First-principles data

crystal & system & functional & remark & energy of the crystal that it was cut from relative to the bulk monoclinic (P21/c) phase [meV per cation] \\
\hline
free-standing ZrO2 slab (parent phase: antipolar orthorhombic Pbca, orientation: (001), cation layers: 2) & indices defined for lattice constants 10.1, 5.3, 5.1 Å, nothing adsorbed & r2SCAN on r2SCAN+rVV10 geometries & not checked against measurements & 39.8 \\
unsupported 5-cation-layer (111) slab cleaved from ferroelectric o-HfO2 (Pca21) & polar axis along c, 6 H2O adsorbed on each surface per 45 Å² cell & r2SCAN+rVV10 & not checked against measurements & 44.8 \\
free-standing (112) slab of tetragonal (P42/nmc) Hf0.5Zr0.5O2 with 8 cation layers & Miller indices referred to a 3.6 × 3.6 × 5.2 Å cell, alternating Hf and Zr planes, 1 O each replaced by 2 F per surface per 37 Å² cell & LDA on r2SCAN+rVV10 geometries & not checked against measurements & 84.7 \\